At the r²SCAN+D3(BJ) level, W2TaSe6 (#8) shows a ρ of 9.018 g/cm³, a mean nearest-neighbour distance of 2.539 Å, a lattice constant a of 12.98 Å, a lattice parameter b of 3.357 Å, a length of lattice vector c of 10.08 Å and an angle between the a and c axes of the conventional cell of 121.1 deg.
At the hybrid DFT (HSE06) level, ZnWO4 (zinc tungstate) (#1) shows a ρ of 7.322 g/cm³, a mean nearest-neighbour distance of 1.834 Å, a lattice constant a of 6.804 Å, a lattice parameter b of 6.927 Å and a length of lattice vector c of 7.618 Å. Experimentally, ZnWO4 (P2/c) has a density of 7.87 g/cm³.
At the DFT (r2SCAN) level, Hf3Sn (#194) shows a ρ of 12.65 g/cm³, a mean nearest-neighbour distance of 3.116 Å, a lattice constant a of 6.245 Å, a length of lattice vector c of 5.086 Å and a Hf-site bond length averaged over the 12 nearest neighbours of 3.120 Å.
According to DFT (r2SCAN), Y2Mn3CoSn4 (#115) has a ρ of 6.710 g/cm³, a mean nearest-neighbour distance of 2.793 Å, a lattice constant a of 4.254 Å, a length of lattice vector c of 11.98 Å and a Sn-site bond length averaged over the 5 nearest neighbours of 2.689 Å.
According to DFT (r2SCAN), CuAl2PSe2 (I-4m2) has a ρ of 3.994 g/cm³, a mean nearest-neighbour distance of 2.389 Å, a lattice constant a of 3.898 Å, a length of lattice vector c of 16.77 Å and an Al-site bond length averaged over the 4 nearest neighbours of 2.395 Å.
According to DFT (r2SCAN), Ta2Ru4NiRh (P4/mmm) has a ρ of 13.61 g/cm³, a mean nearest-neighbour distance of 2.687 Å, a lattice constant a of 3.850 Å, a length of lattice vector c of 7.633 Å and a Rh-site bond length averaged over the 12 nearest neighbours of 2.738 Å.
At the DFT (PBEsol) level, TiTa3Co8 (#156) shows a ρ of 12.19 g/cm³, a mean nearest-neighbour distance of 2.456 Å, a lattice constant a of 4.683 Å, a length of lattice vector c of 7.621 Å and a Ta-site bond length averaged over the 16 nearest neighbours of 2.774 Å.
According to DFT (r2SCAN), Au2CuAlTe4 (#1) has a ρ of 7.222 g/cm³, a mean nearest-neighbour distance of 2.614 Å, a lattice constant a of 7.545 Å, a lattice parameter b of 7.561 Å and a length of lattice vector c of 8.583 Å.
At the DFT (PBEsol) level, Hf5Mn4Cu (P4/mmm) shows a ρ of 12.66 g/cm³, a mean nearest-neighbour distance of 2.693 Å, a lattice constant a of 3.126 Å, a length of lattice vector c of 15.78 Å and a Cu-site bond length averaged over the 8 nearest neighbours of 2.792 Å.
According to DFT (r2SCAN), Ag4Sb (#12) has a ρ of 9.675 g/cm³, a mean nearest-neighbour distance of 2.916 Å, a lattice constant a of 9.392 Å, a lattice parameter b of 4.237 Å, a length of lattice vector c of 6.661 Å and an angle between the a and c axes of the conventional cell of 134.2 deg.
According to DFT (PBEsol), CoIrAg14 (Cmmm) has a ρ of 11.34 g/cm³, a mean nearest-neighbour distance of 2.797 Å, a lattice constant a of 5.730 Å, a lattice parameter b of 15.71 Å, a length of lattice vector c of 5.731 Å and an Ir-site bond length averaged over the 12 nearest neighbours of 2.817 Å.
According to DFT (r2SCAN), FeIr4Cd3 (#123) has a ρ of 15.32 g/cm³, a mean nearest-neighbour distance of 2.706 Å, a lattice constant a of 4.426 Å, a length of lattice vector c of 6.426 Å and a Cd-site bond length averaged over the 8 nearest neighbours of 2.756 Å.
According to hybrid DFT (HSE06), GaNbO4 (Cmmm) has a ρ of 5.788 g/cm³, a mean nearest-neighbour distance of 1.969 Å, a lattice constant a of 6.456 Å, a lattice parameter b of 6.681 Å, a length of lattice vector c of 3.015 Å and a Nb-site bond length averaged over the 6 nearest neighbours of 1.974 Å.
At the DFT (r2SCAN) level, Ti2VIr2CoAl2 (#82) shows a ρ of 9.571 g/cm³, a mean nearest-neighbour distance of 2.597 Å, a lattice constant a of 6.023 Å and a length of lattice vector c of 12.32 Å.
At the DFT (r2SCAN) level, TiV3Mo8 (P-4m2) shows a ρ of 8.184 g/cm³, a mean nearest-neighbour distance of 2.726 Å, a lattice constant a of 5.179 Å, a length of lattice vector c of 7.325 Å and a Mo-site bond length averaged over the 6 nearest neighbours of 2.590 Å.
According to DFT (PBEsol), Sr2Al2O5 (Immm) has a ρ of 2.903 g/cm³, a mean nearest-neighbour distance of 1.873 Å, a lattice constant a of 3.697 Å, a lattice parameter b of 6.011 Å, a length of lattice vector c of 15.92 Å and an Al-site bond length averaged over the 3 nearest neighbours of 1.699 Å.
At the DFT (PBEsol) level, CaZnGe (#194) shows a ρ of 4.705 g/cm³, a mean nearest-neighbour distance of 2.693 Å, a lattice constant a of 4.249 Å, a length of lattice vector c of 8.042 Å and a Ca-site bond length averaged over the 12 nearest neighbours of 3.172 Å.
According to r²SCAN+rVV10, ordered Ge0.5Sn0.5Te2 (#36) has a ρ of 6.152 g/cm³, a mean nearest-neighbour distance of 2.773 Å, a lattice constant a of 4.169 Å, a lattice parameter b of 15.35 Å, a length of lattice vector c of 11.84 Å and a Ge-site bond length averaged over the 8 nearest neighbours of 3.167 Å.
At the DFT (r2SCAN) level, Cu2HgGeTe4 (C2) shows a ρ of 6.570 g/cm³ and a mean nearest-neighbour distance of 2.606 Å. In experiments on Cu2HgGeTe4 (stannite, I-42m), the density is 6.783 g/cm³ (300 K, X-ray).
At the hybrid DFT (HSE06) level, CsKCuBrCl6 (P4/nmm) shows a ρ of 2.799 g/cm³, a mean nearest-neighbour distance of 2.543 Å, a lattice constant a of 7.609 Å and a length of lattice vector c of 10.83 Å.
According to DFT (r2SCAN), ordered CuS0.8Te0.2 (#82) has a ρ of 5.139 g/cm³, a mean nearest-neighbour distance of 2.263 Å, a lattice constant a of 8.381 Å, a length of lattice vector c of 5.277 Å and a Cu-site bond length averaged over the 4 nearest neighbours of 2.299 Å.
According to DFT (r2SCAN), Ta2V2Cr7FeMo4 (#121) (remark: doubtful) has a ρ of 9.322 g/cm³, a mean nearest-neighbour distance of 2.608 Å, a lattice constant a of 6.089 Å, a length of lattice vector c of 12.18 Å and a Fe-site bond length averaged over the 8 nearest neighbours of 2.604 Å.
According to DFT (r2SCAN), In4Al2P3As3 (#156) has a ρ of 4.565 g/cm³, a mean nearest-neighbour distance of 2.488 Å, a lattice constant a of 4.143 Å, a length of lattice vector c of 20.33 Å and an Al-site bond length averaged over the 4 nearest neighbours of 2.462 Å.
At the DFT (PBEsol) level, ZrNbSi2P2 (#99) shows a ρ of 5.324 g/cm³, a mean nearest-neighbour distance of 2.567 Å, a lattice constant a of 3.443 Å, a length of lattice vector c of 7.952 Å and a P-site bond length averaged over the 9 nearest neighbours of 2.777 Å.
According to HSE06+D3, C6H6AlIO2 (#2) has a ρ of 2.209 g/cm³, a mean nearest-neighbour distance of 1.201 Å, a lattice constant a of 5.265 Å, a lattice parameter b of 7.713 Å, a length of lattice vector c of 10.16 Å and an Al-site bond length averaged over the 2 nearest neighbours of 1.708 Å.
According to DFT (r2SCAN), cubic barium disilicide (under biaxial strain of +0.75% in the (001) plane) has a ρ of 4.168 g/cm³, a mean nearest-neighbour distance of 2.765 Å, a distance from silicon to the closest atom in its first coordination shell of 2.455 Å, a longest center-to-vertex distance in the Si coordination polyhedron of 2.462 Å and a lattice strain Δd/d_0 of the (001) planes of -0.597 %. Experiment gives unstrained BaSi2 (orthorhombic BaSi2 type, Pnma) a density of 3.54 g/cm³.
According to DFT (r2SCAN), Mn3Fe2Pd (#156) (remark: not the ground state) has a ρ of 7.458 g/cm³, a mean nearest-neighbour distance of 2.665 Å, a lattice constant a of 2.738 Å, a length of lattice vector c of 13.13 Å and a Pd-site bond length averaged over the 12 nearest neighbours of 2.709 Å.
At the DFT (r2SCAN) level, HgGa2Te2Se2 (P1) shows a ρ of 6.053 g/cm³, a mean nearest-neighbour distance of 2.531 Å, a lattice constant a of 5.982 Å, a lattice parameter b of 6.056 Å, a length of lattice vector c of 7.022 Å and a Te-site bond length averaged over the 3 nearest neighbours of 2.693 Å.
According to DFT (PBEsol), Na2TiF6 (sodium hexafluorotitanate) (#162) has a ρ of 2.956 g/cm³, a mean nearest-neighbour distance of 1.975 Å, a lattice constant a of 5.401 Å, a length of lattice vector c of 4.622 Å and a Na-site bond length averaged over the 6 nearest neighbours of 2.301 Å. Experimentally, Na2TiF6 (hexagonal, P-3m1) has a density of 2.78 g/cm³.
According to DFT (r2SCAN), Rh2AgGe (P4/mmm) (P4/mmm order with 33% unlike pairs) has a ρ of 10.92 g/cm³ and a mean nearest-neighbour distance of 2.607 Å.
According to hybrid DFT (HSE06), Cd7HgSeTe7 (#25) has a ρ of 5.876 g/cm³, a mean nearest-neighbour distance of 2.798 Å, a lattice constant a of 4.613 Å, a lattice parameter b of 9.226 Å, a length of lattice vector c of 13.01 Å and a Hg-site bond length averaged over the 4 nearest neighbours of 2.795 Å.
At the r²SCAN+D3(BJ) level, GeSe (germanium selenide) (#51) shows a ρ of 4.372 g/cm³, a mean nearest-neighbour distance of 2.373 Å, a lattice constant a of 4.168 Å, a lattice parameter b of 3.588 Å, a length of lattice vector c of 7.701 Å and a Se-site bond length averaged over the 2 nearest neighbours of 2.373 Å. In the lab, GeSe (orthorhombic, Pnma) shows a density of 5.6 g/cm³ (298 K).